Co3NiCu3 (010) surface (Imm2), 3.5 Å thick film
functional: DFT (PBEsol)
net spin moment: 0.86 μ_B/atom

Ti3Al2 (R-3m), neutral C interstitial (C_i), supercell size: 35 atoms, chemical potential limit: Ti-rich
functional: DFT-LDA
remark: doubtful: it includes the strain energy of another functional's geometry
defect formation energy: -0.62 eV

Mo7Cr (R-3m), W at the Cr position (WCr), substituted fraction x = 1/4
functional: r2SCAN+rVV10
substitution energy: -0.57 eV

Tl2Pb2Se3 (C2/m), (110) surface, 12.4 Å film
functional: HSE06 hybrid DFT
mean NN distance: 2.853 Å
film thickness (nucleus to nucleus): 10.94 Å
minimum nearest-neighbour distance: 2.727 Å

KAuCl2 (010) surface (C2/m), 14.8 Å thick film
functional: r2SCAN meta-GGA
E_surf: 0.12 J/m^2

TaW3S2Se6 (Pmm2), Te at the Se position (TeSe) (site 1 of 3), substituted fraction x = 1/12
functional: r2SCAN+rVV10
substitution energy: 0.86 eV

LuPtP (P-6m2), (11-20) surface, 6.1 Å film
functional: r2SCAN+SOC
density of states within about 0.2 eV of the Fermi energy: 0.312 states/eV per atom

BaBi2O6 (P-31m)
functional: HSE06 hybrid DFT
atomic volume: 17.3 Å3/atom

Zn7S3Te2Se2 (Imm2)
functional: MACE-MPA-0 (machine-learned potential)
Hill shear modulus: 24.58 GPa
aggregate Young's modulus Y (VRH): 63.63 GPa
max. Γ phonon freq. (computed cell): 290.5 1/cm
alloy formation enthalpy from the Imm2 parent compounds Zn7S3Te4 and Zn7S3Se4: 7.856 meV/atom
ν_VRH: 0.294
longitudinal sound velocity v_l (polycrystalline): 4.176 km s⁻¹

LaTa4O12 (Im-3m), neutral O vacancy, 34-atom cell
functional: r2SCAN meta-GGA
density of states within about 0.4 eV of the Fermi energy: 0.000 states/eV per atom

MgIrAgIn (F-43m), (110) surface, 4.6 Å film
functional: r2SCAN+SOC
density of states within about 0.2 eV of the Fermi energy: 0.525 states/eV per atom

MnFePt2Ni4 (Pmm2), Pb at the Pt position (PbPt) (next to 4 Mn, 6 Ni and 2 Pt), substituted fraction x = 1/8
functional: r2SCAN+rVV10
remark: doubtful
net spin magnetic moment per cell: 42.31 Bohr magnetons

Ir3Co5 (I4/mmm), neutral Ir-on-Co antisite defect (IrCo) (next to 6 Co and 6 Ir), supercell size: 32 atoms, chemical potential limit: Ir-rich
functional: SevenNet-l3i5 (machine-learned potential)
defect formation energy: -0.15 eV

Co4Sb4Te3S (P1)
functional: DFT (PBEsol)
atomic volume: 19.4 Å3/atom

TiMoSe3Te (P3m1), S at the Se position (SSe) (site 2 of 3), substituted fraction x = 1/12
functional: HSE06 hybrid DFT
density of states within about 0.4 eV of the Fermi energy: 0.218 states/eV per atom

ZrTe5 (Cmcm)
functional: PET-OMat-S (machine-learned potential)
remark: doubtful: it includes the strain energy of another functional's geometry
E_form: -0.50 eV atom⁻¹

Zr4InN3 (P6_3/mmc), neutral missing N atom (VN) (site 1 of 2), 48-atom supercell, elemental reference states
functional: r2SCAN+SOC
defect formation energy: 3.79 eV

Ru2Co3Cu5 (P-6m2)
functional: HSEsol
density of states within about 0.4 eV of the Fermi energy: 0.381 states/eV per atom
degree of spin polarisation around E_F: -20.00 %
largest atomic spin magnetic moment: 2.302 Bohr magnetons

Hf3Rh2CuGaAl2 (Cm), Sn substituting for Al, 1 in 6
functional: r2SCAN meta-GGA
substitution energy: 0.59 eV

ordered BaS0.25Se0.75 (R-3m)
functional: PET-MAD-S 1.6 (machine-learned potential)
bulk modulus B: 41 GPa

Sr2Rh4InAs3 (C222), Ru at the Rh position (RuRh) (site 2 of 3), substituted fraction x = 1/12
functional: HSE06 hybrid DFT
density of states within about 0.4 eV of the Fermi energy: 0.389 states/eV per atom

NbS (P3m1)
functional: r2SCAN meta-GGA
a: 3.297 Å
c-axis lattice parameter: 3.313 Å

Mg2Al2S2Se3, neutral missing Se atom (VSe) (3-fold site) in a sheet, 36-site supercell
functional: HISS
remark: doubtful
ionization potential: 5.62 eV

half-Heusler TiNiSb, Co at the Ni position (CoNi), substituted fraction x = 1/8
functional: r2SCAN meta-GGA
substitution energy: -0.29 eV